Simulation summary

Compound, Case, Method, Remark, Adsorption energy (negative if bound) [eV]
Ta(NMe2)5 adsorbed on α-cristobalite SiO2(101) with 4.9 single silanols per nm², "coverage 0.61 per nm², intact", rev-vdW-DF2//r2SCAN+rVV10, "the same calculation in r2SCAN+rVV10 missed its lab check; at best metastable, as a reacted form is lower in r2SCAN+rVV10", -0.79
CH4 adsorbate on non-crystalline HfO2 with an areal density of 6.7 OH groups per nm², "undissociated, 0.84 molecules/nm²", HSE06-D3//r2SCAN+rVV10, "not checked against measurements; one small patch, and a learned potential made the glass", -0.34
"Si(nPr)Cl3 adsorbed on hydroxylated α-Al2O3(0001), with 15.3 bridging OH per nm²", "undissociated, 0.73 molecules/nm²", ωB97M-V//r2SCAN+rVV10, not checked against measurements, -0.77
Mo(CO)6 on the bare p(2×2)-reconstructed Si(100) surface with buckled dimers, "undissociated, 0.85 molecules/nm²", HSE06-D3//r2SCAN+rVV10, "the same calculation in r2SCAN+rVV10 missed its lab check; at best metastable, as a reacted form is lower in r2SCAN+rVV10", -0.69